SiO2/Si0.5Ge0.5(001) strained to Si, Si dangling bond (backed by two Si and one Ge, a centre of the Pb family) near the interface, 0.9 Å from interface 1 on the Si0.5Ge0.5 side by DFT (r2SCAN) (remark: one site in one model; the same calculation in HSE06 failed its lab check on Si and SiC) => transition level above valence band of Si0.5Ge0.5 (0/-1) 0.10 eV
Si₂Ge≡Si• centre near the HfO2/SiO2/Si0.5Ge0.5(001) interface, Si0.5Ge0.5 pseudomorphically strained to Si, interface 1 (upper (001) face of Si0.5Ge0.5 under SiO2), 0.6 Å into Si0.5Ge0.5 by hybrid DFT (HSE06) (remark: one site in one model; one charge is only metastable; this method failed its lab check on Si and SiC) => transition level above valence band of Si0.5Ge0.5 (+1/0) -0.21 eV
a Ge vacancy near the interface of pseudomorphic Si0.5Ge0.5 on Si(001), 7.8 Å into the Si0.5Ge0.5 from interface 1, at a site bonded to 2 Ge + 2 Si by HISS (remark: one site in one model; a nearby site is lower; a lower state of another sort isn't counted; the same calculation in HSE06 missed its lab check) => transition level above valence band of Si0.5Ge0.5 (0/-1) 0.50 eV, transition level above valence band of Si0.5Ge0.5 (-1/-2) 0.72 eV